Computed values

1. LiTaO3 (Pnma), electrons: HSE06 with spin–orbit coupling Seebeck coefficient at 300 K (doping 1e+18 per cm³) -500 μV/K, Seebeck coefficient at 300 K (doping 1e+19 per cm³) -305 μV/K, Seebeck coefficient at 300 K (doping 1e+20 per cm³) -130 μV/K, Seebeck coefficient at 300 K (doping 1e+21 per cm³) -34 μV/K
2. WZ InP, hole carriers: PBEsol on HSE06 bands with spin–orbit coupling drift mobility at 300 K 170 cm²/(V s), weighted mobility at 300 K 89 cm²/(V s), diffusion coefficient at 300 K 4.4 cm²/s, momentum relaxation time at 300 K 70 fs, acoustic branches share of resistance to nearest 5 percent 15, conductivity mass at 300 K 0.74 m_e
3. HgNa$_{4}$P$_{2}$ (No. 166): r2SCAN+rVV10 and r2SCAN strongest infrared line 336 cm-1, strongest infrared line's intensity 714 km/mol, total infrared intensity 1611 km/mol, highest polar longitudinal frequency 377 cm-1
4. Mo$_{3}$Y$_{2}$O$_{12}$ (No. 32): DFT-r2SCAN elastic constant (C11) 75.0 GPa, elastic constant (C12) 15.8 GPa, elastic constant (C13) 31.3 GPa, elastic constant (C22) 86.7 GPa, elastic constant (C23) 33.4 GPa, elastic constant (C33) 114 GPa
5. AlInZn$_{3}$O$_{6}$ (No. 160): DFT-r2SCAN electronic permittivity 3.86, ionic permittivity 5.66, refractive index 1.96, birefringence 0.022, reflectance below the gap 0.106, electronic polarisability 14.7 Å³ per formula unit
6. ZnSrOTe (No. 186): DFT-r2SCAN highest phonon frequency 584 cm-1, mean phonon frequency 184 cm-1, Debye temperature of the mean phonon frequency 353 K, widest phonon gap 154 cm-1, zero point energy 34.2 meV/atom, isochoric specific heat at 298 K 0.308 J/(g K)
7. KBiSO$_{4}$Cl$_{2}$ (No. 19): DFT-r2SCAN (remark: signs depend on the cell's orientation) piezoelectric stress coefficient (e14) -0.06 C/m², piezoelectric stress coefficient (e25) 0.15 C/m², piezoelectric stress coefficient (e36) 0.16 C/m²
8. AlLaSrS$_{4}$ (No. 11), hole carriers: HSE06 with spin–orbit coupling Seebeck coefficient at 300 K (doping 1e+18 per cm³) 548 μV/K, Seebeck coefficient at 300 K (doping 1e+19 per cm³) 352 μV/K, Seebeck coefficient at 300 K (doping 1e+20 per cm³) 169 μV/K, Seebeck coefficient at 300 K (doping 1e+21 per cm³) 32 μV/K
9. CaY4Si3O13 (P63), at 300 K: DFT-r2SCAN frequency below which heat is carried in 100 nm grains (50%) 75 cm-1, frequency below which heat is carried in 100 nm grains (90%) 318 cm-1
10. BaS$_{2}$ (No. 15), hole carriers: HSE06 with spin–orbit coupling Seebeck coefficient at 600 K (doping 1e+18 per cm³) 757 μV/K, Seebeck coefficient at 600 K (doping 1e+19 per cm³) 559 μV/K, Seebeck coefficient at 600 K (doping 1e+20 per cm³) 362 μV/K, Seebeck coefficient at 600 K (doping 1e+21 per cm³) 174 μV/K
11. W$_{2}$SeS$_{3}$ (No. 6): r2SCAN+rVV10 and r2SCAN (remark: signs depend on the cell's orientation) piezoelectric strain coefficient (d31) 0.0 pC/N, piezoelectric strain coefficient (d32) 0.0 pC/N, piezoelectric strain coefficient (d33) -1.1 pC/N, piezoelectric strain coefficient (d35) -0.1 pC/N
12. Ba$_{3}$BO$_{3}$As (No. 194): DFT-r2SCAN Frohlich mass (hole) 1.4 m_e, Frohlich mass (electron) 1.0 m_e
13. MoBr$_{3}$ (No. 193), temperature: 600 K: r2SCAN+U+rVV10 frequency below which heat is carried (50%) 48 cm-1, frequency below which heat is carried (90%) 209 cm-1
14. GaMgON (No. 29): DFT-r2SCAN refractive indices for light polarised (along a) 2.020, refractive indices for light polarised (along b) 1.944, refractive indices for light polarised (along c) 2.056
15. rhombohedral BaBiO3 (R-3), holes: r2SCAN with spin–orbit coupling (remark: The undoped crystal's own electrons and holes change the coefficient by 10 μV/K or more up to 10¹⁸ per cm³ at 300 K, up to 10²⁰ at 600 K and up to 10²⁰ at 900 K, and the second set's often at heavier doping and lower temperature too. Those values, of which some even have their sign reversed, hang on the gap, and on giving electrons and holes the same relaxation time. r2SCAN usually makes a gap too narrow. HSE06 gives these bands a gap of 0.67 eV) Seebeck coefficient at 300 K (doping 1e+18 per cm³) 565 μV/K, Seebeck coefficient at 300 K (doping 1e+19 per cm³) 465 μV/K, Seebeck coefficient at 300 K (doping 1e+20 per cm³) 268 μV/K, Seebeck coefficient at 300 K (doping 1e+21 per cm³) 71 μV/K
16. Ca4Al6O13 (I-43m), Al 2p3/2 core level: DFT-HSE06 binding energy from the valence band top 70.08 eV